Computed values

Compound & Case & Theory & Remark & Result \\
\hline
freestanding HfO2 membrane with (010) faces and 6 cation layers, derived from the polar oIII polymorph (Pca2_1) & bulk P along [001], H2O surface density of 1 per 26 Å² on each of the two faces & one-shot HSE06 on r²SCAN+rVV10 orbitals and geometries & the same calculation in r2SCAN+rVV10 missed its lab check & γ_surf (mean of both faces, relative to the crystal and free H2O at 0 K) 0.82 J/m2; reaction energy per H2O taken up by the bare film (negative if exothermic) -1.829 eV \\
unsupported 3-cation-layer ZrO2 (111) slab cleaved from the cubic Fm-3m phase & no adsorbates, symmetry imposed & one-shot HSE06 on r²SCAN+rVV10 orbitals and geometries & not checked against measurements; keeps its phase only while its symmetry is held & γ_surf (mean of both faces) 0.98 J/m2; energy with respect to the bulk monoclinic (P21/c) phase 628.0 meV per cation \\
a free-standing (010) film of 6 cation layers cut from polar orthorhombic (Pca21) Hf0.5Zr0.5O2 & polar axis c, Hf and Zr in alternate planes, with 2 × (O replaced by 2 F) on each face per 27 Å² cell & LDA on r²SCAN+rVV10 geometries & not checked against measurements; it may have no barrier to the lower form; only metastable & γ_surf (mean of both faces, relative to the crystal and free HF and H2O at 0 K) -1.12 J/m2; total energy referenced to the monoclinic (P21/c) bulk crystal and isolated HF and H2O at T = 0 K -267.1 meV per cation; ΔE_rxn per O exchanged for 2 F (clean-slab reference, HF consumed, H2O formed, negative if favored) -2.609 eV; magnitude of the vacuum-level step across the film 0.01 eV \\